Calculated properties

crystal & case & theory & remark & harmonic band position averaged over modes with intensities as weights [1/cm] \\
\hline
SiO2 (amorphous, F coverage 4.1 nm⁻²) & band of the Si-F stretch of F bonded to Si (mixed with the motion of the slab's own bonds; 4 modes per cell), slab model with a cell area of 1.5 nm² & rev-vdW-DF2 & such values missed their lab check in r2SCAN+rVV10; one small patch, and a learned potential made the glass & 923 \\
clean Si(001)-(2×1) surface & band of the antisymmetric deformation of SiH3 bonded to Ge (2 modes per cell) at the reacting site after the step SiH4(g) → SiH3* + H* (at neighbouring atoms of two dimers in one row (bare Ge and bare Ge)), slab model with a cell area of 2.4 nm² & DFT-PBEsol & the product may have lower forms & 888 \\